First-principles data

AgCa2Ge2 (space group C2/m) / r²SCAN / E_form -0.6 eV per atom
C15b Ni4MgLa / r²SCAN / E_form -0.2 eV per atom
CaZn(CO3)2 (space group R-3) / r²SCAN+rVV10 / E_form -2.0 eV per atom
Mo2Hg2O7 (space group P-1) / r²SCAN / E_form -1.6 eV per atom
α-quartz-type beryllium difluoride / r²SCAN / E_form -3.5 eV per atom; vs experiment: formation enthalpy = -1026.8 kJ/mol (quartz type, 298 K)
MgSr2BaSi2O8 (space group P-3m1) / r²SCAN / E_form -3.3 eV per atom
Cr2BaAs2 (space group I4/mmm) / PBEsol / E_form -0.5 eV per atom